First-principles data

brookite TiO2 with 1 Al for Ti and 1 Sb for Ti in 16 formula units, minimum-energy configuration among those examined, at zero applied stress by DFT (PBEsol) (remark: the same calculation in r2SCAN+rVV10 missed its lab check; these methods wrongly put other TiO2 phases below rutile; the brookite cell's phonons weren't tested) -> E_rel (rutile reference) -16.2 meV per formula unit
alpha-PbO₂-type polymorph of TiO₂ with 1 barium and 2 tantalum co-substituted for titanium in every 8 formula units, minimum-energy configuration among those examined, at zero applied stress by r²SCAN+rVV10 (remark: this method missed its lab check; the rutile cell is probably only metastable; the rutile cell is partly reconstructed; the α-PbO2-type cell is partly reconstructed; these methods wrongly put other TiO2 phases below rutile; the α-PbO2-type cell's phonons weren't tested) -> E_rel (rutile reference) -128.0 meV per formula unit
anatase-phase TiO₂ with 2 Zn substituted for Ti and 2 O atoms removed in a cell of 8 formula units, minimum-energy configuration among those examined, at zero applied stress by DFT (PBEsol) (remark: the same calculation in r2SCAN+rVV10 missed its lab check; the rutile cell is probably only metastable; the anatase cell is probably only metastable; the anatase cell is partly reconstructed; these methods wrongly put other TiO2 phases below rutile) -> E_rel (rutile reference) -154.2 meV per formula unit
anatase TiO₂ co-doped with 2 Ga and 2 Sb on Ti sites per 8 formula units, minimum-energy configuration among those examined, at zero applied stress by DFT-LDA (remark: the same calculation in r2SCAN+rVV10 missed its lab check; these methods wrongly put other TiO2 phases below rutile) -> E_rel (rutile reference) 151.0 meV per formula unit
α-PbO₂-structured TiO₂ with 1 Ti replaced by Dy and 1 O replaced by F in a cell of 8 formula units, minimum-energy configuration among those examined, at zero applied stress by DFT-LDA (remark: the same calculation in r2SCAN+rVV10 missed its lab check; the α-PbO2-type cell is partly reconstructed; these methods wrongly put other TiO2 phases below rutile; the α-PbO2-type cell's phonons weren't tested) -> E_rel (rutile reference) -53.0 meV per formula unit
brookite TiO₂ with 2 Bi substituting for Ti and 1 O vacancy per 16 formula units, minimum-energy configuration among those examined, at zero applied stress by DFT (PBEsol) (remark: the same calculation in r2SCAN+rVV10 missed its lab check; the rutile cell can't hold a distortion that may lower it; these methods wrongly put other TiO2 phases below rutile; the brookite cell's phonons weren't tested) -> E_rel (rutile reference) -65.1 meV per formula unit
α-PbO₂-structured TiO₂ with 2 Ti replaced by Sc and 2 O replaced by F in a cell of 8 formula units, minimum-energy configuration among those examined, at zero applied stress by r²SCAN+rVV10 (remark: this method missed its lab check; these methods wrongly put other TiO2 phases below rutile; the α-PbO2-type cell's phonons weren't tested) -> E_rel (rutile reference) -32.5 meV per formula unit
Ge-alloyed anatase TiO₂ with 7 Ge on the Ti sublattice per 8 formula units, single quasirandom configuration, fully relaxed at zero pressure by DFT (PBEsol) (remark: the same calculation in r2SCAN+rVV10 missed its lab check; these methods wrongly put other TiO2 phases below rutile) -> E_rel (rutile reference) 165.9 meV per formula unit
anatase TiO₂:La (2 La replacing Ti, 1 O vacancy, 16-formula-unit cell), minimum-energy configuration among those examined, at zero applied stress by DFT (PBEsol) (remark: the same calculation in r2SCAN+rVV10 missed its lab check; the rutile cell is partly reconstructed; the rutile cell can't hold a distortion that may lower it; the anatase cell is partly reconstructed; these methods wrongly put other TiO2 phases below rutile) -> E_rel (rutile reference) -65.2 meV per formula unit
anatase TiO₂:Ca (1 Ca replacing Ti, 1 O vacancy, 12-formula-unit cell), minimum-energy configuration among those examined, at zero applied stress by DFT (PBEsol) (remark: the same calculation in r2SCAN+rVV10 missed its lab check; the rutile cell is partly reconstructed; the rutile cell can't hold a distortion that may lower it; these methods wrongly put other TiO2 phases below rutile) -> E_rel (rutile reference) -107.6 meV per formula unit
α-PbO2-type TiO2 with 1 Sc for Ti and 1 V for Ti in 8 formula units, lowest arrangement found, stress-free by DFT-LDA (remark: the same calculation in r2SCAN+rVV10 missed its lab check; these methods wrongly put other TiO2 phases below rutile; the α-PbO2-type cell's phonons weren't tested) -> E_rel (rutile reference) -41.7 meV per formula unit
α-PbO2-type TiO2 with 1 Ca for Ti and 2 F for O in 8 formula units, lowest arrangement found, stress-free by DFT-LDA (remark: the same calculation in r2SCAN+rVV10 missed its lab check; these methods wrongly put other TiO2 phases below rutile; the α-PbO2-type cell's phonons weren't tested) -> E_rel (rutile reference) -26.9 meV per formula unit
anatase TiO2 with 1 Al for Ti and 1 F for O in 16 formula units, lowest arrangement found, stress-free by HSE06 on r²SCAN+rVV10 geometries (remark: the same calculation in r2SCAN+rVV10 missed its lab check; these methods wrongly put other TiO2 phases below rutile) -> E_rel (rutile reference) -72.3 meV per formula unit
Al-substituted, oxygen-deficient TiO₂ (α-PbO₂ type, 2 Ti replaced and 1 O removed per 8 f.u.), single quasirandom configuration, fully relaxed at zero pressure by r²SCAN+rVV10 (remark: this method missed its lab check; these methods wrongly put other TiO2 phases below rutile; the α-PbO2-type cell's phonons weren't tested) -> E_rel (rutile reference) 6.4 meV per formula unit
anatase TiO₂:B,F (1 B replacing Ti, 1 F replacing O, 8-formula-unit cell), minimum-energy configuration among those examined, at zero applied stress by DFT (PBEsol) (remark: the same calculation in r2SCAN+rVV10 missed its lab check; these methods wrongly put other TiO2 phases below rutile) -> E_rel (rutile reference) -5.7 meV per formula unit
α-PbO₂-structured TiO₂ with 1 Ti replaced by Ta and 1 O replaced by N in a cell of 8 formula units, minimum-energy configuration among those examined, at zero applied stress by r²SCAN+rVV10 (remark: this method missed its lab check; these methods wrongly put other TiO2 phases below rutile; the α-PbO2-type cell's phonons weren't tested) -> E_rel (rutile reference) -24.4 meV per formula unit
anatase TiO2 with 2 Sc for Ti and 2 interstitial Li in 8 formula units, lowest arrangement found, stress-free by r²SCAN+rVV10 (remark: this method missed its lab check; these methods wrongly put other TiO2 phases below rutile) -> E_rel (rutile reference) -15.2 meV per formula unit
anatase TiO₂:Er,F (1 Er replacing Ti, 1 F replacing O, 8-formula-unit cell), minimum-energy configuration among those examined, at zero applied stress by DFT (PBEsol) (remark: the same calculation in r2SCAN+rVV10 missed its lab check; these methods wrongly put other TiO2 phases below rutile) -> E_rel (rutile reference) -72.8 meV per formula unit
anatase TiO₂:Y (2 Y replacing Ti, 1 O vacancy, 12-formula-unit cell), minimum-energy configuration among those examined, at zero applied stress by r²SCAN+rVV10 (remark: this method missed its lab check; the rutile cell can't hold a distortion that may lower it; these methods wrongly put other TiO2 phases below rutile) -> E_rel (rutile reference) -14.4 meV per formula unit
α-PbO2-type TiO2 with 2 La for Ti and 2 Cl for O in 8 formula units, lowest arrangement found, stress-free by r²SCAN+rVV10 (remark: this method missed its lab check; the rutile cell is probably only metastable; the rutile cell is partly reconstructed; the α-PbO2-type cell is partly reconstructed; these methods wrongly put other TiO2 phases below rutile; the α-PbO2-type cell's phonons weren't tested) -> E_rel (rutile reference) -154.6 meV per formula unit
α-PbO2-type TiO2 with 2 Al for Ti and 1 O vacancy in 16 formula units, lowest arrangement found, stress-free by DFT (PBEsol) (remark: the same calculation in r2SCAN+rVV10 missed its lab check; these methods wrongly put other TiO2 phases below rutile; the α-PbO2-type cell's phonons weren't tested) -> E_rel (rutile reference) 30.7 meV per formula unit
α-PbO2-type TiO2 with 1 Te for Ti in 8 formula units, stress-free by r²SCAN+rVV10 (remark: this method missed its lab check; these methods wrongly put other TiO2 phases below rutile; the α-PbO2-type cell's phonons weren't tested) -> E_rel (rutile reference) -30.1 meV per formula unit
brookite TiO2 with 2 Al for Ti and 2 Sb for Ti in 8 formula units, minimum-energy configuration among those examined, at zero applied stress by r²SCAN+rVV10 (remark: this method missed its lab check; these methods wrongly put other TiO2 phases below rutile; the brookite cell's phonons weren't tested) -> E_rel (rutile reference) 93.8 meV per formula unit
brookite TiO₂ with 1 Sr substituting for Ti and 1 O vacancy per 16 formula units, minimum-energy configuration among those examined, at zero applied stress by DFT-LDA (remark: the same calculation in r2SCAN+rVV10 missed its lab check; the rutile cell is partly reconstructed; the rutile cell can't hold a distortion that may lower it; the brookite cell is partly reconstructed; these methods wrongly put other TiO2 phases below rutile; the brookite cell's phonons weren't tested) -> E_rel (rutile reference) -60.2 meV per formula unit